DFT results

alpha-quartz silicon dioxide [No. 154], complex of the O vacancy and C on the O site by HSE06 (remark: C_O–v_O(-2) has rearranged away from the named sites) => binding energy (positive if they attract) (Fermi level at the conduction band's bottom) 1.10 eV
diamond cubic silicon, complex of Bi at a substitutional site and Au at a substitutional site by r²SCAN => binding energy (positive if they attract) (Au_Si(0) + Bi_Si(+1) → Au_Si–Bi_Si(+1)) 0.26 eV, binding energy (positive if they attract) (Au_Si(-1) + Bi_Si(+1) → Au_Si–Bi_Si(0)) 0.68 eV
wurtzite gallium(III) nitride [No. 186], complex of Sc on the Ga site and Al on the Ga site by HSE06 => binding energy (positive if they attract) (Fermi level at the valence band's top) 0.03 eV, binding energy (positive if they attract) (Fermi level at mid-gap) 0.03 eV, binding energy (positive if they attract) (Fermi level at the conduction band's bottom) 0.03 eV, binding energy (positive if they attract) (between neutral defects) 0.03 eV
bromellite (beryllia), complex of the O vacancy and F on the O site by HSE06 => binding energy (positive if they attract) (Fermi level at the valence band's top) -1.11 eV, binding energy (positive if they attract) (Fermi level at mid-gap) 0.06 eV, binding energy (positive if they attract) (between neutral defects) 1.17 eV
corundum (aluminum oxide), complex of Zn on the Al site and Hf on the Al site by PBE0 => binding energy (positive if they attract) (Hf_Al(+1) + Zn_Al(+1) → Hf_Al–Zn_Al(+2)) -0.17 eV, binding energy (positive if they attract) (Hf_Al(+1) + Zn_Al(0) → Hf_Al–Zn_Al(+1)) 0.14 eV, binding energy (positive if they attract) (Hf_Al(+1) + Zn_Al(-1) → Hf_Al–Zn_Al(0)) 0.77 eV, binding energy (positive if they attract) (Hf_Al(0) + Zn_Al(-1) → Hf_Al–Zn_Al(-1)) 0.22 eV
2H-molybdenum disulphide, complex of the Mo vacancy and W on the Mo site by HSE06 (remark: W_Mo–v_Mo(-3) may not be converged; v_Mo(-3) may not be converged) => binding energy (positive if they attract) (Fermi level at the conduction band's bottom) 0.09 eV
alpha-quartz germania, complex of Si on the Ge site and F on the O site by PBE0 (remark: F_O–Si_Ge(-1) has rearranged away from the named sites) => binding energy (positive if they attract) (F_O(-1) + Si_Ge(0) → F_O–Si_Ge(-1)) -0.34 eV
diamond-cubic germanium, complex of a H interstitial and Sn at a substitutional site by HSE06 => binding energy (positive if they attract) (Sn_Ge(0) + H_i(+1) → Sn_Ge–H_i(+1)) -0.04 eV, binding energy (positive if they attract) (Sn_Ge(0) + H_i(-1) → Sn_Ge–H_i(-1)) 0.05 eV